NH2/NH-terminated β-Si3N4(0001) (6.0 NH2 nm⁻², 6.0 NH nm⁻²), reaction N-H* + SiMe3(NHSiMe3) → N-SiMe3* + SiMe3(NH2) (first ligand exchange), periodic surface cell, 1.50 nm² by HSE06-D3(BJ)//r2SCAN+rVV10 (remark: not checked against measurements) -> adsorption energy before reaction (negative if bound) -0.74 eV, reaction energy from separated reactants to separated products -0.31 eV, E_rxn with the gaseous product still adsorbed, relative to the separated reactants -0.87 eV, energy of desorption of the gaseous product 0.57 eV
hydroxylated m-HfO2(-111) (2.3 terminal OH nm⁻², 2.3 bridging OH nm⁻²), reaction O-H* + RuCp2 → O-Ru(C5H5)* + CpH (first ligand exchange), periodic surface cell, 1.31 nm² by RPBE//r2SCAN+rVV10 (remark: not checked against measurements; the reference surface relaxed to a lower form) -> adsorption energy before reaction (negative if bound) 0.28 eV, reaction energy from separated reactants to separated products 2.35 eV, E(separated products, best site found) − E(separated reactants) 1.70 eV, E_rxn with the gaseous product still adsorbed, relative to the separated reactants 2.36 eV, energy of desorption of the gaseous product -0.01 eV
4H-SiC(000-1), with one F on each top C atom, etch step F2(g) → F (near the surface, with no covalent bond to it) + F (on its neighbour Si), with the surface's C-Si parted (the first reaction of F2 near the C-Si back bond of (*Si)3CF), 0.98 nm^2 surface supercell by HSE06-D3(BJ)//r2SCAN+rVV10 (remark: not checked against measurements; on the hexagonally stacked one of this polytype's two terraces) -> adsorption energy before reaction (negative if bound) -0.05 eV
hydroxylated α-cristobalite SiO2(101) with 4.9 single silanols per nm², reaction O-Hf(NEtMe)3* + H2O2 → O-Hf(NEtMe)2(OOH)* + HNEtMe (co-reactant's ligand exchange; following O-H* + Hf(NEtMe)4 → O-Hf(NEtMe)3* + HNEtMe; the grafted Hf is bonded to one O and one OH of the surface), periodic surface cell, 1.63 nm² by RPBE//r2SCAN+rVV10 (remark: not checked against measurements) -> adsorption energy before reaction (negative if bound) -0.33 eV, reaction energy from separated reactants to separated products -1.23 eV, E(separated products, best site found) − E(separated reactants) -1.40 eV, E_rxn with the gaseous product still adsorbed, relative to the separated reactants -0.62 eV, energy of desorption of the gaseous product -0.61 eV
Si(110), with one H on each top Si atom, etch step (*Si)(*SiH)2SiH + HF(g) → (*Si)(*SiH)SiHF + *SiH2 (HF breaking the Si-Si chain bond), 1.25 nm² cell by HSE06-D3(BJ)//r2SCAN+rVV10 with a CCSD(T) cluster correction (remark: not checked against measurements) -> reactant adsorption energy (negative if bound) -0.10 eV, E_rxn (product minus isolated reactants) -0.19 eV
bare anatase TiO2(101), etch step HBr(g) → Br (on 1 Ti) + H (on 1 O) (HBr splitting its H-Br bond, starting over Ti and O), 1.16 nm² cell by r2SCAN+rVV10 (remark: not checked against measurements) -> adsorption energy before reaction (negative if bound) -0.44 eV, energy change from the separated reactants to the product -1.14 eV
amorphous AlF3, ligand transfer F* + AlCl(CH3)2 → Cl* + AlF(CH3)2, which hands Cl to a top Al atom (originally bonded to 5 F), 1.39 nm² cell by HSE06-D3(BJ)//r2SCAN+rVV10 (remark: not checked against measurements; one site of one small amorphous model) -> adsorption energy before reaction (negative if bound) -2.05 eV, reaction energy from the separated reactants to the separated products 0.09 eV, energy change from the separated reactants to the products as adsorbed, desorption not included -1.11 eV, ΔE_des of the gaseous product 1.20 eV
O(2×1)/Mo(110) (θ = 0.50 ML, threefold hollow), reaction MeOH → OMe* + H* (dissociative adsorption), periodic surface cell, 1.12 nm² by r2SCAN+rVV10 (remark: not checked against measurements) -> adsorption energy before reaction (negative if bound) -1.02 eV, energy change on going from the separated reactants to the product -0.94 eV, ΔE_rxn from the separated reactants to the product, at the most favourable site found -2.13 eV
amorphous InGaZnO4 with 6.9×10¹⁴ OH/cm², reaction O-Sn(iPr)(NMe2)2* + H2O → O-Sn(iPr)(NMe2)(OH)* + HNMe2 (co-reactant's ligand exchange; following O-H* + Sn(iPr)(NMe2)3 → O-Sn(iPr)(NMe2)2* + HNMe2; the grafted Sn is bonded to two O of the surface), periodic surface cell, 1.16 nm² by rev-vdW-DF2//r2SCAN+rVV10 (remark: not checked against measurements; one patch of a glass that a learned potential made) -> adsorption energy before reaction (negative if bound) -0.80 eV, reaction energy from separated reactants to separated products -0.27 eV, E(separated products, best site found) − E(separated reactants) -0.40 eV, E_rxn with the gaseous product still adsorbed, relative to the separated reactants -0.61 eV, energy of desorption of the gaseous product 0.34 eV
clean GaAs(110), reaction PH3(g) → PH2* + H* (dissociative adsorption; PH2 goes to the Ga atom and H to the As atom) at two top atoms that surface each other across a trough (bare Ga and bare As), 1.35 nm² cell by r2SCAN+rVV10 (remark: not checked against measurements) -> adsorption energy before reaction (negative if bound) -0.82 eV, energy change on going from the separated reactants to the product -0.28 eV
otherwise H-passivated Si(001)-2×1 surface, reaction B2H6(g) → BH3* + BH3(g) (dissociative adsorption) at the two atoms of one dimer (bare Ge and bare Ge), periodic surface cell, 2.36 nm² by HSE06-D3(BJ)//r2SCAN+rVV10 (remark: not checked against measurements) -> adsorption energy before reaction (negative if bound) -0.42 eV, reaction energy from separated reactants to separated products 0.53 eV
hydroxylated wurtzite ZnO(0001), OH_br density = 5.6 nm⁻² (br = bridging), reaction O-ZnEt* + N2O → O-Zn(OEt)* + N2 (oxidant's insertion; following O-H* + ZnEt2 → O-ZnEt* + C2H6; the grafted Zn is bonded to one O and one OH of the surface), periodic surface cell, 1.08 nm² by HSE06-D3(BJ)//r2SCAN+rVV10 (remark: not checked against measurements; the polar slab has an unscreened field) -> adsorption energy before reaction (negative if bound) -0.29 eV, reaction energy from separated reactants to separated products -2.82 eV, E_rxn with the gaseous product still adsorbed, relative to the separated reactants -3.00 eV, energy of desorption of the gaseous product 0.18 eV
clean Si0.75Ge0.25(001)-(2×1) surface, reaction BH3(g) → BH2* + H* (dissociative adsorption) at the two atoms of one dimer (bare Si and bare Si), periodic surface cell, 2.41 nm² by rev-vdW-DF2//r2SCAN+rVV10 (remark: not checked against measurements; one random arrangement of the alloy) -> adsorption energy before reaction (negative if bound) -1.94 eV, energy change on going from the separated reactants to the product -1.88 eV
step-and-terrace 4H-SiC(000-1) surface, H-covered, with a step height of one bilayer, reaction Cl(g) + H* → HCl(g) (abstraction by a radical) at a surface Si atom at a step's edge, periodic surface cell, 2.62 nm² by rev-vdW-DF2//r2SCAN+rVV10 (remark: not checked against measurements; a carrier lies partly on the slab's underside; the surface has already gained unpaired spins) -> adsorption energy before reaction (negative if bound) -1.29 eV
fluorinated α-Al2O3(0001) with 15.3 F/nm², ligand transfer F* + Hhfac → hfac* + HF, which hands hfac to a top Al atom (originally bonded to 3 O and 3 F), 1.37 nm^2 surface supercell by HSE06-D3(BJ)//r2SCAN+rVV10 (remark: not checked against measurements) -> adsorption energy before reaction (negative if bound) -0.48 eV, ΔEr between separated reactants and separated products, surface in its lowest-lying structure found 1.60 eV
clean Co(0001), reaction MoO2Cl2 → MoOCl2* + O* (dissociative adsorption), periodic surface cell, 0.84 nm² by RPBE//r2SCAN+rVV10 (remark: not checked against measurements) -> adsorption energy before reaction (negative if bound) -0.14 eV, ΔE_rxn from the separated reactants to the product, at the most favourable site found -0.13 eV
slab of Ge(111) whose top-layer atoms are each capped with one Cl, etch step (*Ge)3GeCl + NH3(g) → (*Ge)3Ge(NH2) + HCl(g) (NH3 replacing Cl), supercell cross-section 1.25 nm² by HSE06-D3(BJ)//r2SCAN+rVV10 (remark: not checked against measurements) -> reactant adsorption energy (negative if bound) -0.13 eV
clean Si(001)-2×1 with one Sn atom just underneath the site, reaction BH3(g) → BH2* + H* (dissociative adsorption) at the two atoms of one dimer (bare Si and bare Si), periodic surface cell, 2.36 nm² by rev-vdW-DF2//r2SCAN+rVV10 (remark: not checked against measurements) -> adsorption energy before reaction (negative if bound) -1.91 eV, energy change on going from the separated reactants to the product -1.88 eV
fluorinated bixbyite In2O3(111), F areal density 3.4 × 10¹⁴ cm⁻², ligand transfer F* + SOCl2 → Cl* + SOFCl, which hands Cl to a top In atom (originally bonded to 3 O and 3 F), 1.78 nm^2 surface supercell by RPBE//r2SCAN+rVV10 (remark: not checked against measurements) -> adsorption energy before reaction (negative if bound) 0.24 eV, energy change from the separated reactants to the products as adsorbed, desorption not included 1.41 eV, ΔEr between separated reactants and separated products, surface in its lowest-lying structure found -0.17 eV
bare Ru(0001), reaction TaCl5 → TaCl4* + Cl* (dissociative adsorption), 1.01 nm² cell by RPBE//r2SCAN+rVV10 (remark: not checked against measurements) -> adsorption energy before reaction (negative if bound) -1.25 eV, energy change on going from the separated reactants to the product -1.09 eV, ΔE_rxn from the separated reactants to the product, at the most favourable site found -1.91 eV